Simulation summary

compound & symmetry & system & functional & lowest optical-branch frequency at the BZ center (negative for an imaginary mode) [cm⁻¹] \\
\hline
NbS2H & R3m & - & LDA & 260.4 \\
Lu2NbVO8 & I-4m2 & - & MACE-MPA-0 (machine-learned potential) & 70.90 \\
manganese germanium nitride & P6$_3$/mmc & - & HSE & 59.88 \\
Mn$_2$Mo$_3$Pt$_2$Ni$_3$ intermetallic & P4/mmm & - & PET-OMat-S (machine-learned potential) & 54.93 \\
C$_5$H$_4$Cl$_2$OS$_2$ & C2/c & - & HSE06+D3(BJ) & 50.12 \\
Co$_3$PdNi$_4$ intermetallic & C2/m & - & EAM (force field) & 110.0 \\
Sc$_3$B$_2$N$_5$ & I-4m2 & - & PET-MAD-S 1.6 (machine-learned potential) & -138.6 \\
diniobium carbide & P-3m1 & - & AM05 & 159.0 \\
Mg2Pb2Zn3S7 & Cm & - & MACE-MPA-0 (machine-learned potential) & 20.27 \\
lead cadmium zinc selenide PbCd$_2$ZnSe$_4$ & Pm & - & SevenNet-l3i5 (machine-learned potential) & 20.85 \\
calcium lutetium copper sulfide CaLuCuS$_3$ & Cmcm & - & MACE-MPA-0 (machine-learned potential) & 58.21 \\
sodium silver carbide NaAgC$_2$ & P4$_2$/mmc & - & GGA-PBEsol & -80.59 \\
CdZn3GeO6 & R3m & - & SevenNet-l3i5 (machine-learned potential) & 40.51 \\
Cd$_2$HgS$_2$Se & Imm2 & - & vdW-DF & 23.91 \\
strontium hexaboride & Pm-3m & -2.25% uniaxial strain along [110], other dimensions held & PET-OMat-S (machine-learned potential) & 164.1 \\
BaCuSn3 & I4mm & - & SevenNet-l3i5 (machine-learned potential) & 28.25 \\